With r²SCAN, we obtain for SrIr$_2$Zn$_2$B (strontium iridium zinc boride) (P4/mmm) a calculated band gap of 0.0 eV.